Simulation summary

| crystal | space group | theory | static k value |
|---|---|---|---|
| Mg3In2O6 | R3m | PBEsol | 11.5 |